When an O atom (bonded to 3 In and 1 Zn; 2.84 Å from the defect) at interstitial H (charge -1; as H on metal; nearest metals In at 1.8 Å, In at 2.8 Å, Ga at 3.0 Å, Zn at 3.2 Å and In at 3.3 Å) in amorphous InGaZnO4 of low density (5.24 g/cm³) is calculated with LAK on r2SCAN geometries (remark: such values missed their lab check; a learned potential made the glass; usually not the lowest form at this charge; includes a lasting rearrangement of the glass; the sign means little, as η is near 1), the C_Q (e²qQ/h) of ¹⁷O is -1.43 MHz.